According to rev-vdW-DF2, CH4 adsorbed on Mo(321) with a precoverage of 7.2 CH3 nm⁻² (1.11 nm² cell) (remark: the search may have missed a lower arrangement of the layer) has a C-H bond length within the adsorbate of 1.10 Å.